Compound, System, Method, Remark, Result
amorphous In-Zn oxide (In:Zn = 1:1), "Zn atom (bonded to 5 O; to 4 O without the defect; 2.78 Å from the defect) at interstitial H (charge +1; as a hydroxyl; nearest metals In at 2.5 Å, In at 2.7 Å, In at 2.7 Å, Zn at 2.8 Å and Zn at 2.9 Å)", LAK on r2SCAN geometries, such values missed their lab check; a learned potential made the glass; includes a lasting rearrangement of the glass, ⁶⁷Zn quadrupole coupling C_Q (eQV_zz/h) 22.6 MHz
amorphous In-Ga-Zn oxide (In:Ga:Zn = 10:1:1), "Zn atom (bonded to 4 O; 3.73 Å from the defect) at interstitial H (charge -1; as a hydroxyl; nearest metals In at 2.6 Å, In at 2.6 Å, In at 2.6 Å, In at 2.7 Å and In at 3.4 Å)", r2SCAN, "such values missed their lab check; a learned potential made the glass; it may ionize in a larger cell; metals trap two of the electrons, and in HSE06 such forms are almost never as stable as charge +1; the sign means little, as η is near 1", ⁶⁷Zn quadrupole coupling C_Q (eQV_zz/h) 20.4 MHz; quadrupolar asymmetry 0.98
"gallium zinc oxide (amorphous, 1 Ga per 2 Zn)", "Zn atom (bonded to 4 O; 2.53 Å from the defect) at interstitial H (charge +1; as a hydroxyl; nearest metals Zn at 2.5 Å, Zn at 2.5 Å, Zn at 2.5 Å, Zn at 2.9 Å and Ga at 2.9 Å)", HSE06 on r2SCAN geometries, such values missed their lab check; a learned potential made the glass, ⁶⁷Zn quadrupole coupling C_Q (eQV_zz/h) 27.1 MHz
"gallium zinc oxide (amorphous, 1 Ga per 5 Zn)", "Zn atom (bonded to 3 O and 1 H; to 4 O without the defect; 1.68 Å from the defect) at an O vacancy holding one H (charge +1; as H on metal; the missing O was bonded to 4 Zn; nearest metals Zn at 1.7 Å, Zn at 2.1 Å, Zn at 2.8 Å, Zn at 3.2 Å and Zn at 3.6 Å)", LAK on r2SCAN geometries, such values missed their lab check; a learned potential made the glass; includes a lasting rearrangement of the glass, ⁶⁷Zn quadrupole coupling C_Q (eQV_zz/h) -5.5 MHz
InGaZnO4 in a low-density amorphous state at 5.53 g/cm³, "Zn atom (bonded to 5 O; 2.62 Å from the defect) at interstitial H (charge -1; as H on metal; nearest metals Zn at 1.6 Å, Zn at 2.0 Å, Zn at 2.6 Å, Ga at 3.1 Å and Ga at 3.2 Å)", HSE06 on r2SCAN geometries, such values missed their lab check; a learned potential made the glass; usually not the lowest form at this charge, ⁶⁷Zn quadrupole coupling C_Q (eQV_zz/h) -26.5 MHz
amorphous 5:1:3 indium-gallium-zinc oxide, "Zn atom (bonded to 4 O; 3.14 Å from the defect) at interstitial H (charge -1; as a hydroxyl; nearest metals Ga at 2.4 Å, Ga at 2.5 Å, In at 2.6 Å, Zn at 3.0 Å and In at 3.1 Å)", LAK on r2SCAN geometries, "such values missed their lab check; a learned potential made the glass; it may ionize in a larger cell; metals trap two of the electrons, and in HSE06 such forms are almost never as stable as charge +1; includes a lasting rearrangement of the glass", ⁶⁷Zn quadrupole coupling C_Q (eQV_zz/h) 12.1 MHz
amorphous Ga-Zn oxide (Ga:Zn = 1:1), "Zn atom (bonded to 4 O; 3.48 Å from the defect) at an O vacancy (charge +2; the missing O was bonded to 1 Ga and 2 Zn; nearest metals Ga at 1.8 Å, Zn at 2.1 Å, Zn at 2.2 Å, Ga at 3.2 Å and Zn at 3.5 Å)", r2SCAN, such values missed their lab check; a learned potential made the glass, ⁶⁷Zn quadrupole coupling C_Q (eQV_zz/h) -19.9 MHz; quadrupolar asymmetry 0.79
amorphous 1:1:4 indium-gallium-zinc oxide, "Zn atom (bonded to 4 O; 3.63 Å from the defect) at an O vacancy (charge +2; the missing O was bonded to 1 In and 3 Zn; nearest metals Zn at 1.9 Å, Zn at 2.1 Å, In at 2.2 Å, Zn at 2.5 Å and Zn at 3.6 Å)", LAK on r2SCAN geometries, such values missed their lab check; a learned potential made the glass, ⁶⁷Zn quadrupole coupling C_Q (eQV_zz/h) -18.8 MHz
amorphous 1:3:6 indium-gallium-zinc oxide, "Zn atom (bonded to 4 O at 1.93 to 2.03 Å), pristine structure from quench run 2", r2SCAN, "such values missed their lab check; a learned potential made the glass; the sign means little, as η is near 1", ⁶⁷Zn quadrupole coupling C_Q (eQV_zz/h) -14.7 MHz; quadrupolar asymmetry 0.90
"indium zinc oxide (amorphous, 1 In per 3 Zn)", "Zn atom (bonded to 4 O; 3.52 Å from the defect) at an O vacancy holding one H (charge +1; as H on metal; the missing O was bonded to 1 In and 3 Zn; nearest metals Zn at 1.9 Å, Zn at 2.0 Å, In at 2.3 Å, Zn at 2.4 Å and Zn at 3.1 Å)", LAK on r2SCAN geometries, such values missed their lab check; a learned potential made the glass, ⁶⁷Zn quadrupole coupling C_Q (eQV_zz/h) 21.4 MHz
"gallium zinc oxide (amorphous, 5 Ga per 1 Zn)", "Zn atom (bonded to 3 O and 2 H; to 4 O without the defect; 1.79 Å from the defect) at an O vacancy holding two H (charge 0; as two H on metals; the missing O was bonded to 2 Ga and 2 Zn; nearest metals Zn at 1.8 Å, Ga at 2.0 Å, Ga at 2.1 Å, Zn at 2.3 Å and Ga at 3.3 Å)", HSE06 on r2SCAN geometries, such values missed their lab check; a learned potential made the glass, ⁶⁷Zn quadrupole coupling C_Q (eQV_zz/h) 31.3 MHz
amorphous 1:1:2 indium-gallium-zinc oxide, "Zn atom (bonded to 4 O; 3.07 Å from the defect) at an O vacancy holding one H (charge -1; as H on metal; the missing O was bonded to 2 Ga and 1 Zn; nearest metals In at 1.8 Å, Zn at 2.1 Å, Ga at 2.7 Å, In at 3.0 Å and Ga at 3.1 Å)", LAK on r2SCAN geometries, "such values missed their lab check; a learned potential made the glass; it may ionize in a larger cell; metals trap two of the electrons, and in HSE06 such forms are almost never as stable as charge +1", ⁶⁷Zn quadrupole coupling C_Q (eQV_zz/h) -18.5 MHz
amorphous 3:1:2 indium-gallium-zinc oxide, "Zn atom (bonded to 4 O at 1.92 to 2.04 Å), pristine structure from quench run 1", r2SCAN, such values missed their lab check; a learned potential made the glass, ⁶⁷Zn quadrupole coupling C_Q (eQV_zz/h) 16.2 MHz; quadrupolar asymmetry 0.35
amorphous 3:1:1 indium-gallium-zinc oxide, "Zn atom (bonded to 5 O; to 4 O without the defect; 2.73 Å from the defect) at interstitial H (charge +1; as a hydroxyl; nearest metals Zn at 2.5 Å, In at 2.7 Å, Zn at 2.7 Å, In at 2.8 Å and Zn at 2.8 Å)", r2SCAN, such values missed their lab check; a learned potential made the glass, ⁶⁷Zn quadrupole coupling C_Q (eQV_zz/h) 7.2 MHz; quadrupolar asymmetry 0.71
amorphous 1:2:1 indium-gallium-zinc oxide, "Zn atom (bonded to 4 O at 1.92 to 2.04 Å), pristine structure from quench run 4", LAK on r2SCAN geometries, such values missed their lab check; a learned potential made the glass, ⁶⁷Zn quadrupole coupling C_Q (eQV_zz/h) 27.3 MHz
amorphous In-Ga-Zn oxide (In:Ga:Zn = 5:1:6), "Zn atom (bonded to 4 O at 1.93 to 2.09 Å), defect-free, quenched sample 3", r2SCAN with semicore states, such values missed their lab check; a learned potential made the glass, ⁶⁷Zn quadrupole coupling C_Q (eQV_zz/h) -18.8 MHz
amorphous 4:2:3 indium-gallium-zinc oxide, "Zn atom (bonded to 5 O; 3.77 Å from the defect) at an O vacancy (charge +2; the missing O was bonded to 2 In and 2 Zn; nearest metals In at 2.2 Å, Zn at 2.3 Å, Zn at 2.4 Å, In at 2.5 Å and In at 3.4 Å)", LAK on r2SCAN geometries, "such values missed their lab check; a learned potential made the glass; the sign means little, as η is near 1", ⁶⁷Zn quadrupole coupling C_Q (eQV_zz/h) -13.1 MHz
"indium zinc oxide (amorphous, 1 In per 2 Zn)", "Zn atom (bonded to 4 O; 3.64 Å from the defect) at interstitial H (charge +1; as a hydroxyl; nearest metals Zn at 2.4 Å, Zn at 2.6 Å, Zn at 2.6 Å, Zn at 2.6 Å and Zn at 2.7 Å)", r2SCAN, such values missed their lab check; a learned potential made the glass; the structure isn't a minimum in HSE06, ⁶⁷Zn quadrupole coupling C_Q (eQV_zz/h) -9.2 MHz; quadrupolar asymmetry 0.41
amorphous 2:1:2 indium-gallium-zinc oxide, "Zn atom (bonded to 4 O; 3.54 Å from the defect) at an O vacancy holding one H (charge +1; as H on metal; the missing O was bonded to 1 In, 1 Ga and 2 Zn; nearest metals Zn at 2.0 Å, Zn at 2.0 Å, Ga at 2.2 Å, In at 2.9 Å and Zn at 3.1 Å)", HSE06 on r2SCAN geometries, such values missed their lab check; a learned potential made the glass; includes a lasting rearrangement of the glass, ⁶⁷Zn quadrupole coupling C_Q (eQV_zz/h) -30.9 MHz
"indium zinc oxide (amorphous, 2 In per 1 Zn)", "Zn atom (bonded to 4 O; 3.72 Å from the defect) at an O vacancy holding one H (charge -1; as H on metal; the missing O was bonded to 3 In and 1 Zn; nearest metals In at 1.8 Å, In at 2.0 Å, Zn at 2.1 Å, In at 3.2 Å and In at 3.4 Å)", LAK on r2SCAN geometries, "such values missed their lab check; a learned potential made the glass; it may ionize in a larger cell; metals trap two of the electrons, and in HSE06 such forms are almost never as stable as charge +1; includes a lasting rearrangement of the glass", ⁶⁷Zn quadrupole coupling C_Q (eQV_zz/h) -33.5 MHz
amorphous In-Ga-Zn oxide (In:Ga:Zn = 1:3:2), "Zn atom (bonded to 4 O at 1.92 to 1.99 Å), defect-free, quenched sample 7", LAK on r2SCAN geometries, such values missed their lab check; a learned potential made the glass, ⁶⁷Zn quadrupole coupling C_Q (eQV_zz/h) 9.7 MHz
amorphous 2:2:1 indium-gallium-zinc oxide, "Zn atom (bonded to 4 O at 1.91 to 2.05 Å), pristine structure from quench run 4", r2SCAN, such values missed their lab check; a learned potential made the glass, ⁶⁷Zn quadrupole coupling C_Q (eQV_zz/h) -17.6 MHz; quadrupolar asymmetry 0.63
amorphous 2:1:3 indium-gallium-zinc oxide, "Zn atom (with a share of the trapped electrons; neighbours O at 2.04, 2.04 and 2.07 Å; nearest metal Zn at 2.43 Å; 3.61 Å from the defect) at interstitial H (charge -1; as a hydroxyl; nearest metals Zn at 2.3 Å, Zn at 2.4 Å, Zn at 2.5 Å, In at 2.5 Å and Zn at 2.7 Å)", HSE06 on r2SCAN geometries, "such values missed their lab check; a learned potential made the glass; it may ionize in a larger cell; metals trap two of the electrons, and in HSE06 such forms are almost never as stable as charge +1; includes a lasting rearrangement of the glass", ⁶⁷Zn quadrupole coupling C_Q (eQV_zz/h) -9.7 MHz; quadrupolar asymmetry 0.55
"indium zinc oxide (amorphous, 1 In per 5 Zn)", "Zn atom (with a share of the trapped electrons; neighbours O at 1.95 and 2.03 Å; H at 1.78 Å; nearest metal Zn at 2.42 Å; 1.78 Å from the defect) at an O vacancy holding one H (charge -1; as H on metal; the missing O was bonded to 4 Zn; nearest metals Zn at 1.8 Å, Zn at 1.9 Å, Zn at 2.2 Å, Zn at 2.8 Å and Zn at 3.4 Å)", LAK on r2SCAN geometries, "such values missed their lab check; a learned potential made the glass; it may ionize in a larger cell; metals trap two of the electrons, and in HSE06 such forms are almost never as stable as charge +1", ⁶⁷Zn quadrupole coupling C_Q (eQV_zz/h) 31.9 MHz; quadrupolar asymmetry 0.51
"gallium zinc oxide (amorphous, 2 Ga per 1 Zn)", "Zn atom (bonded to 4 O; to 5 O without the defect; 2.90 Å from the defect) at interstitial H (charge -1; as a hydroxyl; nearest metals Ga at 2.4 Å, Ga at 2.4 Å, Ga at 2.5 Å, Ga at 2.5 Å and Ga at 2.6 Å)", HSE06 on r2SCAN geometries, "such values missed their lab check; a learned potential made the glass; metals trap two of the electrons, and in HSE06 such forms are almost never as stable as charge +1", ⁶⁷Zn quadrupole coupling C_Q (eQV_zz/h) -16.4 MHz